Simulation summary

With r²SCAN+rVV10, we obtain for Ca₄P₂O(001) (I4/mmm) with a CuTe(001) (Pmmn) overlayer (remark: this method failed a lab check: work of separation) an ideal work of separation of 0.503 J m⁻².
Calculations on P-4m2 AlInAs2(100) [zincblende (110)] on P43212 Cu2S(101) with r²SCAN+rVV10 yield an ideal work of separation of 0.955 J m⁻², a minimum distance across the interface d_min of 2.29 angstrom and an interface dipole barrier of 0.0604 eV.
Calculations on V(110) (Im3̄m) with a Li(110) (Im3̄m) overlayer with r²SCAN+rVV10 yield an ideal work of separation of 2.16 J m⁻², a minimum distance across the interface d_min of 2.87 angstrom and a Φ(Li) − Φ(V) of -1.66 eV.
Calculations on YPt₃(111) (Pm3̄m) with a TaN(101̄0) (P6̄2m) overlayer with r²SCAN+rVV10 yield an ideal work of separation of 4.69 J m⁻², a minimum distance across the interface d_min of 2.21 angstrom and a Φ(TaN) − Φ(YPt₃) of -0.588 eV.
With r²SCAN+rVV10, we obtain for ZnGeP₂(110) (I4̄2d) with a Ga₂AsP(100) (P4̄m2) [zincblende (110)] overlayer an ideal work of separation of 2.06 J m⁻², a minimum distance across the interface d_min of 2.32 angstrom and an interface dipole barrier of -0.148 eV.
With r²SCAN+rVV10, we obtain for As(0001) (R3̄m) with an In(101) (I4/mmm) overlayer an ideal work of separation of 0.589 J m⁻², a minimum distance across the interface d_min of 2.95 angstrom and a Φ(In) − Φ(As) of -0.436 eV.
With r²SCAN+rVV10, we obtain for C2/c Ta2O5(100) on R-3m Ba3V2O8(0001) an ideal work of separation of 0.734 J m⁻², a minimum distance across the interface d_min of 2.01 angstrom and an interface dipole barrier of 2.51 eV.
Calculations on IrO₂(110) (P4₂/mnm) with a TiN(100) (Fm3̄m) overlayer with r²SCAN+rVV10 yield an ideal work of separation of 2.54 J m⁻², a minimum distance across the interface d_min of 1.89 angstrom and a Φ(TiN) − Φ(IrO₂) of -3.23 eV.
With r²SCAN+rVV10, we obtain for GaSb(110) (F4̄3m) with an Al(111) (Fm3̄m) overlayer (remark: this method failed a lab check: work of separation) an ideal work of separation of 0.876 J m⁻².
With r²SCAN+rVV10, we obtain for LuRh₂(111) (Fd3̄m) with a TiAl(001) (P4/mmm) overlayer an ideal work of separation of 5.17 J m⁻², a minimum distance across the interface d_min of 2.30 angstrom and a Φ(TiAl) − Φ(LuRh₂) of -0.566 eV.
Calculations on the CoAl(110)/ZrC(001) interface with r²SCAN+rVV10 yield an ideal work of separation of 2.61 J m⁻², a work of adhesion W_ad (at most 2γ_metal) of 2.61 J m⁻², a Young contact angle θ_Y of 91.3 deg and a metal–substrate distance of 2.11 angstrom.
With r²SCAN+rVV10, we obtain for ZrGeTe₄(010) (Cmc2₁) with an AlP(110) (F4̄3m) overlayer, coincidence cell 2 an ideal work of separation of 0.190 J m⁻², a minimum distance across the interface d_min of 2.55 angstrom and an interface dipole barrier of 0.156 eV.